Simulation summary

## reaction MoCp2* + H* → Mo(Cp)* + CpH* on Si-terminated Mo3Si(110)
rev-vdW-DF2 results
remark: the saddle is only one stage's, and another may be higher; DFT didn't follow the whole path
Mo-C distance in the transition state (breaking bond): 2.25 Å
C-H distance in the transition state (forming bond): 1.50 Å
magnitude of the transition state's imaginary frequency (rigid slab): 1084 cm-1
net Bader charge on the adsorbate in the transition state: -0.15 e
zero-point correction to the forward barrier: -0.03 eV

## clean monoclinic HfO2(-111) slab, C atom (bonded to 3 H and N; C-N 1.45 Å; one of 7 alike) of intact adsorbed Hf(NMe2)4, at a coverage of 0.76/nm²
HSE06 ΔSCF on r²SCAN+rVV10 geometries results
remark: not checked against measurements
core-level C 1s binding-energy shift (relative to C bonded to 3 H and N in gaseous Hf(NMe2)4): -0.41 eV

## Ni_5/ML-MoSe2 (ML = monolayer), lowest-energy geometry found, no chemical reaction with the support
PBEsol results
remark: the same calculation in r2SCAN+rVV10 missed its lab check; rests on an intact structure that is metastable against reacting with the surface
binding energy per atom against isolated adatoms (positive if bound): 0.06 eV
energy to detach one atom as an isolated adatom: 0.06 eV
energy per atom relative to the bulk metal: 1.80 eV
binding energy per atom against free atoms (positive if bound): 3.66 eV
energy to split into adsorbed clusters of 3 and 2 atoms: 0.24 eV

## gas-phase dissociation ZrF4(OMe2) → ZrF4 + Me2O
B2GP-PLYP-D3(BJ)//ωB97X-D3(BJ) results
remark: not checked against measurements
bond dissociation energy at 0 K: 0.93 eV